Computed values

Calculations on Pt on W's site at the 1/2⟨111⟩ 71° mixed dislocation in W (space group Im-3m) (Burgers vector 1/2⟨111⟩, line along ⟨111⟩, glide plane (110), one defect per 8.2 Å of line) with DFT-PBEsol yield a Pt nearest-neighbour distance at the dislocation core of 2.60 Å, a Löwdin Q(Pt), core site of 0.36 e, a separation between the most favourable binding site and the centre of the dislocation core of 2.0 Å and a Voronoi excess volume of its most favourable core site before segregation of 13.0 %. With DFT-r2SCAN, we obtain for an Al vacancy close to the Si3N4/Al0.25Ga0.75N interface for the two polar orientations of Al0.25Ga0.75N (1.4 Å into the Al0.25Ga0.75N from interface 2 (N-face (000-1) Al0.25Ga0.75N against Si3N4), site bonded to 4 N) (remark: one site in one model; includes a wider rearrangement of the stack; the same calculation in HSE06 missed its lab check) a trap energy E_T − E_V for the +3/+1 transition, with respect to the Al0.25Ga0.75N valence band of 0.69 eV and a trap energy E_T − E_V for the +1/-1 transition, with respect to the Al0.25Ga0.75N valence band of 1.31 eV. With r2SCAN+rVV10, we obtain for a surface O atom (bonded to Si, and to In of the adsorbate; accepting an H bond from O; 0.4 Å below the adsorbate-free surface's top heavy atom) beside the adsorbed product of the step O-InMe2* + NH3 → O-InMe(NH2)* + CH4 (earlier: InMe3 binds at O-H and loses Me as CH4) on OH-terminated α-cristobalite SiO2(101) bearing 4.9 single Si–OH groups per square nanometer (at a coverage of 0.61/nm²) (remark: the product may have lower forms) an internuclear distance of the oxygen-silicon bond of 1.60 Å, a surface–adsorbate O–In bond length of 2.06 Å and a H···A hydrogen-bond length (accepted from O) of 2.22 Å. With harmonic transition-state theory on optB88-vdW//rev-vdW-DF2, we obtain for the reaction N2H4* → 2 NH2* on Ir(111) precovered with 2.5 Me-amd per nm² (1.61 nm² cell, Me-amd: N,N'-dimethylacetamidinate) (remark: the same calculation in rev-vdW-DF2 missed its lab check on clean surfaces' barriers) a log10 of the rate constant of the forward reaction in s⁻¹ at 200 °C of 8.7, a log10 of the rate constant of the forward reaction in s⁻¹ at 300 °C of 9.3, a log10 of the rate constant of the forward reaction in s⁻¹ at 400 °C of 9.8 and a 300 °C reverse rate constant per site at unit coverages, log10(k/s⁻¹) of 1.2. With r2SCAN ΔSCF on r2SCAN+rVV10 geometries, we obtain for an N atom (in C6H16NSi; bonded to 2 C and Si) of reacted SiH3(NiPr2) (split into C6H16ClNSi (with Cl from the slab, with no bond to the surface) and H (on Ge)) on Si0.5Ge0.5(100)-(2×1) with the dangling bond of every dimer atom saturated by one Cl (at a coverage of 0.82/nm²) (remark: its lab check passed, but had no case like this; one random arrangement of the alloy; other products may be lower) a N 1s core-level binding energy (CLBE, from the surface's pre-adsorption vacuum level, aligned to one measured peak) of 403.28 eV. Calculations on an ordered monolayer of the phosphonic acid C12H27O3P (R-PO(OH)2 → RPO3H* + ½ H2, R = dodecyl) on clean Pd(111) single-crystal surface (5.09 × 10¹⁴ molecules/cm², 1 per cell) with rev-vdW-DF2 (remark: this kind of calculation missed its lab check; r2SCAN+rVV10's magnetism here may be an artefact; such tilts were far too large) yield an off-normal tilt of the molecular chains of 32 deg. With ωB97M-V//r2SCAN+rVV10, we obtain for C2H4 adsorbed on bare Cu2O(111) (coverage 0.81 per nm², intact) an E_ads (negative for stable adsorption) of -1.31 eV. Calculations on the reaction Al* + 3 F* + 3 Hacnac(g) → Al vacancy + Al(acnac)3(g) + 3 HF(g) (acnac = 4-iminopent-2-en-2-olate) at a top Al atom (originally bonded to 3 O and 3 F) on fluorinated α-Al2O3(0001), θ(F) = 15.3 nm⁻² (1.37 nm² surface cell) with HSE06-D3(BJ)//r2SCAN+rVV10 (remark: r2SCAN+rVV10 missed its lab check on which materials etch) yield an overall reaction energy per atom removed of 4.15 eV. Calculations on a single Sb adatom at an A step (with a square microfacet) of Rh(111) with transition-state theory on r2SCAN+rVV10 with PBEsol's prefactor (remark: this method missed its lab check on barriers; the slab's magnetism may be an artefact) yield a terrace diffusion hop rate per path at 25 °C of 2.1e+08 s⁻¹, a terrace diffusion hop rate per path at 100 °C of 1.3e+09 s⁻¹, a terrace diffusion hop rate per path at 250 °C of 1.1e+10 s⁻¹ and a terrace diffusion hop rate per path at 400 °C of 3.4e+10 s⁻¹. Calculations on the reaction H* + H* → H2(g) (recombinative desorption; both atoms leave one Si atom) with both atoms from the first of two neighbouring top atoms that aren't dimerised (SiH-H and SiH-H) on hydrogen-passivated silicon (001) 2×1 surface at −1.5% strain parallel to the surface (2.29 nm² surface cell) with rev-vdW-DF2//r2SCAN+rVV10 (remark: r2SCAN+rVV10 missed its lab check on barriers; a higher saddle may lie on the way) yield a reverse barrier height with respect to the products in their adsorbed state of 0.04 eV. Calculations on the band of the symmetric C-H stretch of CH3 bonded to N (6 modes per cell) at the reacting site after the step Ge-H* + Hf(NMe2)4 → Ge-Hf(NMe2)3* + HNMe2 on Ge(111), with one H on each top Ge atom (1.2 nm² cell) with r2SCAN+rVV10 (remark: the product may have lower forms) yield a harmonic vibrational frequency (intensity-weighted average) of 2952 cm^-1, an anharmonic wavenumber ν̃_anh (Morse approximation) of 2822 cm^-1 and a harmonic wavenumber with deuterium substituted for hydrogen of 2121 cm^-1. Calculations on an ordered monolayer of the amine C8H19N (R-NH2 → RNH2*, R = octyl) on pristine ZrN(100) (3.18 × 10¹⁴ molecules/cm², 1 per cell) with rev-vdW-DF2 (remark: this kind of calculation missed its lab check; such changes were mostly too negative; its size may be too small, as electrons can leak through the layer) yield a work function shift relative to the uncoated surface of -1.03 eV.